crystal & space group & system & method & remark & result \\
\hline
imiterite (Ag2HgS2) & - & (1 0 0)-oriented surface, 11.6 Å film & HSE06 hybrid DFT & - & theoretical minimum direct band gap 1.738 eV \\
Au6 Mg1 Pd1 & #69 & - & PET-OMAD-S (machine-learned potential) & without LO-TO splitting & highest optical phonon frequency at Γ 236 cm^-1 \\
Mg3BN3 & P63/mmc & Cr substituting for B, 1 in 8 & r²SCAN+rVV10 & doubtful & theoretical max. energy gap near EF 0.359 eV \\
Li1 Sn1 Sr1 & #187 & - & HSE06 hybrid DFT & - & density of states within about 0.4 eV of the Fermi energy 0.196 states/eV per atom \\
beta′-Mg9Si5 & - & Ga atom occupying a Si lattice site (site 2 of 3), 1 in 10 & PBEsol+D3 & doubtful: it includes the strain energy of another functional's geometry & energy of substitution 0.2 eV \\
Ba2O & P4/nmm & (100) surface, 7.6 Å film & DFT (PBEsol) & - & specific surface energy 0.3 J m-2 \\
Br4 Cs5 H1 & #69 & S atom occupying a Br lattice site (site 2 of 2), 1 in 12 & DD-r²SCANH & doubtful: the cells may differ in a second way, such as a distortion that only some of them made, so their differences needn't come from the stated change & theoretical max. energy gap near EF 2.367 eV \\
Ag1 Cu1 Sc1 Y1 & #99 & Pd atom occupying a Cu lattice site, 1 in 8 & DFT (PBEsol) & - & energy of substitution -1.3 eV \\